Calculations on TiNiCuAl (F$\bar{4}$3m, #216) (under 8 GPa pressure) with EAM (force field) yield a frequency of the lowest Γ-point optical mode (negative values denote imaginary frequencies) of 187.9 cm^-1.